| compound | space group | case | theory | remark | result |
|---|---|---|---|---|---|
| YRu2Be2 | No. 139 | treated as non-magnetic | r2SCAN meta-GGA | - | V/N 15 Å³/atom |
| CrVO4-type VPO4 | - | - | r2SCAN meta-GGA | - | volumetric mass density 3.77 g/cm^3; ΔE vs. competing phases -54 meV/atom; cohesive energy per atom 5.79 eV per atom |
| Mn7O4F6 | No. 119 | - | r²SCAN+U | the magnetic order is undecided | largest atomic magnetic moment 4.29 μ_B; net magnetization 0.00 T; ferromagnetic stabilization energy relative to the lowest competing magnetic order -95 meV per magnetic atom |
| GdPdPb | No. 189 | - | GGA-PBE | - | computed bandgap 0.0 eV |
| Na2TiO3(100) surface | No. 36 | - | r2SCAN meta-GGA | - | ionization energy 5.1 eV |
| LaCuMgSe3 | No. 63 | - | HSEsol | - | computed direct band gap 1.94 eV; volumetric mass density 6.04 g/cm^3; ΔE vs. competing phases 9 meV/atom |
| MnTaN | No. 129 | - | r2SCAN meta-GGA | - | ΔEf -0.8 eV per atom |
| CsAuSb | No. 194 | - | r2SCAN meta-GGA | - | shear modulus of elasticity 12 GPa; Young's modulus (Y) 32 GPa |